Calculated properties

Formula  Space group  Case  Method  Remark  Result  expt.
PbTaS2(11-20) surface  P6_3/mmc, no. 194  6.6 Å thick film  r2SCAN+rVV10  doubtful  density of states within about 0.2 eV of the Fermi energy 0.259 states/eV per atom  -
Mo4Se7Te  P3m1  neutral Te-on-Mo antisite (site 4 of 4), 48-atom cell  HSE  doubtful  total spin moment per cell 0.500 Bohr magnetons; maximum atom-resolved spin moment 0.227 Bohr magnetons  -
MoWTi2Si4  Pmm2, no. 25  -  GGA-PBE  -  density of states within about 0.4 eV of the Fermi energy 0.465 states/eV per atom  -
Al8NiCoRh2Ru4  Cmmm, no. 65  -  GGA-PBEsol  -  mean Co–neighbor distance (14 nearest neighbors) 2.710 Å  -
La2WO6  R-3  -  HSE06@PBE  -  theoretical smallest direct gap 4.885 eV  -
Cu5AgI6  Pm, no. 6  -  r²SCAN  doubtful: it includes the strain energy of another functional's geometry  E_form -0.33 eV/atom  -
TaLi2PO6  R3, no. 146  Ru_P defect, 1/4 substitution  HSE06@PBE  -  theoretical E_LUMO − E_HOMO 2.395 eV  -
MnP-type nickel monosilicide(0 0 1) surface  -  13.8 Å thick film  GGA-PBE  -  work function φ 4.43 eV  NiSi (Pnma): work function 4.82 eV